Calculated properties

| compound | symmetry | functional | formation energy [eV per atom] |
|---|---|---|---|
| ordered Hf0.5ZrTi0.5S3O | C2 | WC | -1.8 |
| Ba3O9SnZr2 | Cmmm | DFT-r2SCAN | -3.2 |